DFT results

compound, system, theory, length of the longest Al-N bond within the adsorbed species [Å], length of the longest C-N bond within the adsorbed species [Å], length of the longest Al-Cl bond within the adsorbed species [Å]
Al(iPr-amd)Cl2 adsorbed on Al/Cu-terminated η2-CuAl(001) (axes b < c < a), "iPr-amd: N,N'-diisopropylacetamidinate", rev-vdW-DF2, 2.15, 1.51, 2.53